First-principles data

compound	symmetry	system	functional	ΔE_sub [eV]
PbSnSTe	R3m	Ag incorporated on the Sn sublattice (Ag_{Sn}), 1-in-7 replacement	PET-OMAD-S (machine-learned potential)	0.76
NbMo2CN2	P3m1	F incorporated on the C sublattice (F_{C}), 1-in-4 replacement	PET-MAD-S 1.6 (machine-learned potential)	0.08